First-principles data

Calculations on the Mn–P complex (Mn(Ga)–P(N)) in Ga1 N1 (charge +1, spin 3/2, about Cs symmetry, nucleus: Ga with 4 N at 1.92 to 1.98 Å, 2.89 Å from the atom with the most spin, mean of 2 alike) with PBEsol on HSE06 geometries (remark: the isotropic part lacks core polarization) yield an A_iso(⁶⁹Ga) of 17.5 MHz and a Ga-69 dipolar hyperfine constant A_dip (A∥ = A_iso + 2A_dip) of 1.43 MHz.